Simulation summary

At the r2SCAN meta-GGA level, the ordered Mg0.8Zn0.2O (201) surface (C2/m, No. 12) (outermost layer a half-occupied layer of Zn, subsurface O) shows a surface energy of 1.4 J/m2.
At the r2SCAN+rVV10 level, the Ba5Bi3O (101) surface (I4/mcm, No. 140) (outermost layer a half-occupied layer of Ba, subsurface Bi, pattern: 1 of 2 that end so) shows a surface energy of 0.6 J/m2.